Calculated properties

GeSi3 (P-4m2), chromium substitutional on germanium, ordered alloy / r2SCAN meta-GGA / number of unpaired electrons per defect of charge 0: 2 / number of unpaired electrons per defect of charge -1: 3 / local magnetic moment on the Cr atom in charge state 0, within its PAW sphere: 2.60 μB / local magnetic moment on the Cr atom in charge state -1, within its PAW sphere: 2.82 μB
6-atom Pt nanocluster on the clean (10-10) face of wurtzite-type ZnO / r²SCAN+rVV10 (remark: this method missed its lab check; reactions weren't searched for, so a lower one may exist) / energy of a surface-bond-breaking form relative to the ground-state intact form: -0.26 eV